Calculated properties

Formula & Method & Remark & Thermochemical threshold energy at 0 K [eV] \\
\hline
O$_2$CH⁻ formation from gaseous Ru(O$_2$CH)$_2$ by electron-induced ion-pair dissociation, leaving Ru(O$_2$CH)⁺ & r2SCAN-D4//ωB97X-D3(BJ) & not checked against measurements & 8.95 \\
dissociative electron attachment to gas-phase CCl$_3$I yielding I⁻ and CCl$_3$ & B2GP-PLYP-D3(BJ)//ωB97X-D3(BJ) & not checked against measurements & -1.31 \\
gas-phase dissociative ionization e⁻ + Se(OEt) → Se + OEt⁺ (rearranged) + 2 e⁻ & r2SCAN-D4//ωB97X-D3(BJ) & not checked against measurements & 8.77 \\
the gas-phase ion-pair formation e⁻ + GeMe2Br2 → GeMeBr2⁻ + CH3⁺ + e⁻ & ωB97M-V//ωB97X-D3(BJ) & not checked against measurements & 10.01 \\